a Si vacancy with 2 N in place of 2 C beside it near the interface of nitrided SiO2 on the polar faces of 4H-SiC (4H-SiC (0001) Si-face/SiO$_2$ after nitridation, interface 1, 3.2 Å into the 4H-SiC) was studied in TASK (remark: one site in one model; shallow levels aren't counted; a broken-symmetry spin state), where its stable charge state at the VBM of 4H-SiC equals 0.00 e and its thermodynamically stable charge state with the Fermi level at the 4H-SiC CBM equals -2 e.